Compound & Space group & Case & Method & Remark & Result \\
\hline
clean wurtzite ZnO(10-10) & - & ordered monolayer of the phosphonic acid C10H6F17O3P (R-PO(OH)2 → RPO3H* + H*, R = 1H,1H,2H,2H-perfluorodecyl, H* on a surface anion), coverage 2.39 molecules nm⁻², 2 per surface cell & rev-vdW-DF2 & this kind of calculation missed its lab check; such changes were mostly too negative & change in work function on coating (the step in the vacuum level, with no band bending) 0.19 eV \\
diamond cubic Si & Fd-3m & (Sn_Si + Au_Si) complex, lowest-energy structure taken separately for each charge & DD-r2SCAN & the spin is unsure & lowest principal value of the elastic dipole (positive if it expands the crystal) (charge 0) -0.4 eV; middle principal value of the elastic dipole (positive if it expands the crystal) (charge 0) 8.8 eV; highest principal value of the elastic dipole (positive if it expands the crystal) (charge 0) 16.9 eV \\
amorphous ternary oxide containing indium and zinc in a mole ratio of 1 to 5 & - & Zn atom (bonded to 4 O; to 3 O without the defect; 3.05 Å from the defect) at an O vacancy holding one H (charge +1; as H on metal; the missing O was bonded to 1 In and 3 Zn; nearest metals Zn at 2.1 Å, Zn at 2.2 Å, Zn at 2.4 Å, In at 2.4 Å and Zn at 3.1 Å) & DFT (r2SCAN) & such values missed their lab check; a learned potential made the glass & quadrupole coupling C_Q of ⁶⁷Zn -24.2 MHz; field-gradient asymmetry η 0.69 \\
the reaction SiH4* → SiH3* + H* on Mo(321) precovered with 5.4 Si per nm² & - & 1.11 nm² cell & RPBE//rev-vdW-DF2 & - & energy of the transition state relative to the gas-phase reactant -0.91 eV \\
the aqueous cleavage of the Sn-O bond of Sn(OH)2F-OSn(OH)3 (a cluster model of SnO2) by H3PO4 & - & 3 further explicit waters, etchant at 1 mol/L, a path on which the metal first binds the new group & ωB97M-V/SMD//B3LYP-D4 & this method missed its lab check; no saddle was found, so a constrained structure stands in for it; includes the metal's uptake of water; the metal may hold too few waters; forms with a further bridge, which can be much lower, were left out & Gibbs energy of the second transition state relative to the separated reactants (Sn-O breaks and H transfer, 25 °C) -75.2 kJ/mol \\
rutile TiO2 & P42/mnm & Tc on Ti's site, charge -1, spin 1, about D2h symmetry & hybrid DFT (HSE06) & - & net spin on all the O atoms 0.31 electrons; net spin on all the Tc atoms 1.68 electrons; net spin on all the Ti atoms 0.01 electrons \\
the aqueous cleavage of the Si-N bond of Si(NHSiH3)2(NH2)-NHSiH3 (a cluster model of silicon nitride) by HF2⁻ with NH4⁺ & - & 3 further explicit waters, etchant at 1 mol/L, its parts already together, associative path & ωB97M-V/SMD//B3LYP-D4 & this method missed its lab check & electronic energy of the reactant complex relative to the separated reactants -62.5 kJ/mol; electronic energy of the first transition state relative to the separated reactants (Si-F forms) -52.0 kJ/mol; electronic energy of the first intermediate relative to the separated reactants (adduct) -114.0 kJ/mol; electronic energy of the second transition state relative to the separated reactants (H transfer) -75.0 kJ/mol; electronic energy of the second intermediate relative to the separated reactants (adduct) -82.5 kJ/mol; electronic energy of the third transition state relative to the separated reactants (H transfer) -58.2 kJ/mol \\
single Zn_ad on clean NiSi(010) (standard Pnma setting, b shorter than a and c) & - & surface reaction allowed & r2SCAN+rVV10 & this method missed its lab check; it reacts with the surface, and a lower structure may well be missing; the thin slab distorts; the surface is metastable, as it has a lower form & binding energy against the free atom (positive if bound) 2.07 eV \\
clean GaAs(001) β2(2×4) & - & reaction PH2C(CH3)3(g) → PHC(CH3)3* + H* (dissociative adsorption) at the two atoms of one dimer (bare As and bare As), top-layer dimer, 2.55 nm² cell & r2SCAN+rVV10 & this method missed its lab check on barriers; the adsorbed state is at another site & activation barrier (from the adsorbed state) 1.79 eV \\
gas-phase ligand exchange Cu(dmap)2 + Al(CH3)2Cl → Cu(dmap)Cl + Al(dmap)(CH3)2 & - & dmap: 1-dimethylamino-2-propoxide & ωB97X-D3(BJ) & - & activation entropy at 298 K and 1 bar (from separated reactants, doublet path) -210.7 J/(mol K); zero-point contribution to the activation enthalpy (from separated reactants, doublet path) 7.8 kJ/mol \\
monoclinic Ga2O3 & - & (Mg_Ga + Ge_Ga) complex, charge +1, spin 1/2, on the Ga site with 4 O at a mean 1.84 Å and the Ga site with 6 O at a mean 2.00 Å, about C1 symmetry, nucleus: Ga with 4 O at 1.82 to 1.91 Å, 3.25 Å from the atom with the most spin & r2SCAN on HSE06 geometries & the isotropic part lacks core polarization; in a test radical the isotropic part was over 25% off the all-electron value & isotropic ⁶⁹Ga hyperfine coupling a -43.0 MHz; axial ⁶⁹Ga hyperfine coupling b (A∥ = a + 2b) 0.80 MHz \\
OH-terminated amorphous InGaZnO4 (6.9 OH nm⁻²) & - & gain peak (mostly the O-H stretch of OH bonded to Al and In) in the infrared difference spectrum (after less before, reacting groups only, field normal to the surface, 20 cm-1 line width) of the step O-H* + O-AlCl2* → (O)2AlCl* + HCl (earlier: AlCl3 monomer binds at O-H and loses Cl as HCl), lateral cell size 1.2 nm² & r2SCAN+rVV10 & not checked against measurements; one small patch, and a learned potential made the glass; other bonds also changed, which the equation doesn't show; the product may have lower forms & infrared intensity gained (per cell, as that of one line of the same height) 18 km/mol \\
SiO2 on Si0.75Ge0.25(001) biaxially strained to the Si lattice constant & - & Si atom (bonded to 3 Si at 2.32 to 2.36 Å and 1 Ge at 2.39 Å; 3.8 Å from the defect's centre; 7.8 Å into the Si0.75Ge0.25 from the interface) at a Ge vacancy (charge -1; spin moment 1 μB; 7.7 Å into the Si0.75Ge0.25 from the interface) in a stack & hybrid DFT (HSE06) & one small model of the interface; the alloy is an ordered stand-in & intrinsic-atomic-orbital (IAO) charge of Si (ground state) 0.00 e \\
a shorted capacitor of wurtzite AlN (0001) between Pt(111) electrodes & - & 8 cation planes thick, fcc Pt strained to fit the film, single domain, with 1/3 O added for each outermost cation at its top interface, polarized away from the top interface & PBEsol on r2SCAN+rVV10 geometries & the same calculation in HSE06 missed its lab check; an electrode reconstructed; an interface reacted & electron barrier (interface that the polarization points away from) 2.83 eV; electron barrier (interface that the polarization points toward) 2.96 eV; hole barrier (interface that the polarization points away from) 1.40 eV; hole barrier (interface that the polarization points toward) 1.26 eV \\
clean C54-TiSi2(001) & - & surface Ti atom (bonded to 8 Si, and to Cl of the adsorbate; level with the adsorbate-free surface's top heavy atom; one of 2 alike) beside reacted SiMe2Cl2 (split into C2H6ClSi (on Si and Ti) and Cl (on Ti)), adsorbed at an areal density of 0.64/nm² & r2SCAN ΔSCF on r2SCAN+rVV10 geometries & its lab check passed, but had no case like this; the thin slab distorts; the surface is metastable, as it has a lower form; its calibration, in a metal, may not carry over; other products may be lower & core-level Ti 2p3/2 binding energy (from the Fermi level, calibrated to one measured line) 453.98 eV \\
orthorhombic TiSi & Pnma & Os hopping between interstitial positions, a > c > b & PBEsol on r2SCAN geometries & not checked against measurements & migration barrier (along [010]) 1.33 eV; migration barrier (in all three dimensions) 1.64 eV; solution energy at the highest saddle (against bulk Os) 5.67 eV \\